## monoclinic aluminium niobate
GGA-PBEsol results
remark: without LO-TO splitting
highest phonon wavenumber at q = 0 (without LO–TO splitting): 928 cm-1

## monoclinic Hg2 Mg4 S1 Se4 Te1 (Cm)
r²SCAN results
me*: 0.15 m_0

## tetragonal Be1 S5 Zn4 (I-4m2), (001) biaxial strain, ε = +1.2%
PET-OMAD-S+D3(BJ) (machine-learned potential) results
strain energy per atom: 1.588 meV atom⁻¹
direction-averaged in-plane stress σip (positive for tension): 1.183 GPa

## tetragonal Al2 Sr1 Te4 (P4/nbm)
HSE results
calculated bandgap: 2.18 eV

## cubic Al1 Cu4 Sc1 (F-43m)
OFR2 results
mean density of states in a window of roughly ±0.2 eV centred on EF: 0.159 states/eV per atom

## cubic C1 Cu2 Ni6 (Fm-3m)
PET-OMat-S (machine-learned potential) results
volume per atom: 10.5 Å3/atom

## orthorhombic N3 Sc2 Ti1 (Immm)
GGA-PBEsol results
formation energy per atom: -2.03 eV atom⁻¹

## Al5N2As2Sb (R3m)
PET-OMAD-S (machine-learned potential) results
wavenumber of the lowest-lying optical phonon at the Brillouin zone centre (negative if imaginary): 44.42 cm-1